First-principles data

With r2SCAN, we obtain for an O atom (bonded to 2 Ga and 1 Zn at 1.82 to 2.00 Å) (the lower in coupling of 2 such) in a-In–Ga–Zn–O with cation ratio In:Ga:Zn = 1:4:1 (defect-free quenched configuration #4) (remark: such values missed their lab check; a learned potential made the glass) an electric quadrupole coupling constant C_Q of the O-17 nucleus of 4.70 MHz and an asymmetry parameter η of the electric field gradient tensor of 0.66.
With LAK on r2SCAN geometries, we obtain for an O atom (bonded to 1 Ga and 3 Zn; 2.99 Å from the defect) at interstitial H (charge -1; as a hydroxyl; nearest metals Zn at 2.3 Å, Zn at 2.5 Å, Ga at 2.6 Å, Ga at 2.6 Å and Zn at 2.7 Å) in a-In–Ga–Zn–O with cation ratio In:Ga:Zn = 1:3:6 (remark: such values missed their lab check; a learned potential made the glass; it may ionize in a larger cell; metals trap two of the electrons, and in HSE06 such forms are almost never as stable as charge +1) an electric quadrupole coupling constant C_Q of the O-17 nucleus of 2.49 MHz.
With r2SCAN, we obtain for an O atom (bonded to 4 In; 3.97 Å from the defect) at interstitial H (charge +1; as a hydroxyl; nearest metals In at 2.5 Å, In at 2.7 Å, In at 2.7 Å, In at 2.8 Å and In at 2.9 Å) in indium gallium oxide (amorphous, 2 In per 1 Ga) (remark: such values missed their lab check; a learned potential made the glass) an electric quadrupole coupling constant C_Q of the O-17 nucleus of 2.73 MHz and an asymmetry parameter η of the electric field gradient tensor of 0.55.
Calculations on an O atom (bonded to 3 In and 1 Zn; 3.36 Å from the defect) at an O vacancy holding one H (charge +1; as H on metal; the missing O was bonded to 4 In; nearest metals In at 2.0 Å, In at 2.5 Å, In at 2.6 Å, In at 3.4 Å and In at 4.2 Å) in a-In–Ga–Zn–O with cation ratio In:Ga:Zn = 10:1:1 with r2SCAN (remark: such values missed their lab check; a learned potential made the glass) yield an electric quadrupole coupling constant C_Q of the O-17 nucleus of 2.98 MHz and an asymmetry parameter η of the electric field gradient tensor of 0.42.
Calculations on an O atom (bonded to 3 In and 1 Ga; 2.94 Å from the defect) at interstitial H (charge +1; as a hydroxyl; nearest metals Ga at 2.5 Å, In at 2.6 Å, In at 2.8 Å, In at 2.8 Å and In at 3.1 Å) in a-In–Ga–Zn–O with cation ratio In:Ga:Zn = 2:3:1 with r2SCAN (remark: such values missed their lab check; a learned potential made the glass; the sign means little, as η is near 1) yield an electric quadrupole coupling constant C_Q of the O-17 nucleus of -2.52 MHz and an asymmetry parameter η of the electric field gradient tensor of 0.94.
With HSE06 on r2SCAN geometries, we obtain for an O atom (bonded to 1 In and 2 Ga; 3.04 Å from the defect) at an O vacancy with one H 2.3 Å away (charge -1; as H on metal; the missing O was bonded to 3 In and 1 Ga; the metals nearest to the vacant site are In at 1.9 Å, In at 1.9 Å, Ga at 2.1 Å, In at 2.6 Å and Ga at 3.6 Å) in amorphous InGaZnO4 (remark: such values missed their lab check; a learned potential made the glass; it may ionize in a larger cell; metals trap two of the electrons, and in HSE06 such forms are almost never as stable as charge +1) an electric quadrupole coupling constant C_Q of the O-17 nucleus of 6.15 MHz.
With HSE06 on r2SCAN geometries, we obtain for an O atom (bonded to 3 In and 1 Zn at 1.94 to 2.43 Å) in amorphous In-Ga-Zn oxide (In:Ga:Zn = 4:1:1) (defect-free, quenched sample 6) (remark: such values missed their lab check; a learned potential made the glass) an electric quadrupole coupling constant C_Q of the O-17 nucleus of 5.40 MHz.
Calculations on an O atom (bonded to 3 In and 1 Zn; to 2 In and 2 Zn without the defect; 2.19 Å from the defect) at an O vacancy (charge +2; the missing O was bonded to 2 In and 2 Zn; nearest metals Zn at 2.0 Å, In at 2.2 Å, Zn at 2.3 Å, In at 2.4 Å and In at 3.6 Å) in indium zinc oxide (amorphous, 2 In per 1 Zn) with HSE06 on r2SCAN geometries (remark: such values missed their lab check; a learned potential made the glass; includes a lasting rearrangement of the glass) yield an electric quadrupole coupling constant C_Q of the O-17 nucleus of -3.32 MHz.